{"compound": "SiCl3CH2CHCH2/NiSi(010) (Ni/Si-terminated, axis convention b < a < c)", "method": "rev-vdW-DF2", "shortest bond from adsorbate C to surface Si [Å]": 1.92, "shortest bond from adsorbate Cl to surface Ni [Å]": 2.62, "C-C bond length within the adsorbate [Å]": 1.54, "C-Si bond length within the adsorbate [Å]": 1.85, "longest Si-Cl bond length within the adsorbate [Å]": 2.08}
{"compound": "CH on Si-terminated MnP-type RhSi(011) (cell axes b < a < c) pre-covered with 12.6 Si/nm²", "system": "1.58 nm² cell", "method": "rev-vdW-DF2", "remark": "the search may have missed a lower arrangement of the layer", "shortest bond from adsorbate C to surface Si [Å]": 1.88, "C-H bond length within the adsorbate [Å]": 1.10}